{"compound": "cyclo[C(C(C)(CH₂))CCHC(CH₂)CHCH]_ad + O_ad → cyclo[C(C(C)(CH₂))CCC(CH₂)CHCH]_ad + OH_ad on the (101̄5) surface of Ru", "method": "r2SCAN+rVV10//rev-vdW-DF2", "remark": "not checked against measurements", "reaction energy with each species adsorbed separately [eV]": 0.18}